In the lab, Cd (phase not stated) shows a mean surface energy of 0.67 J/m² (573 K). PBEsol gives the (10-10) face of hcp Cd (12.7 Å thick film) (remark: doubtful) a specific surface energy of 0.55 J/m^2.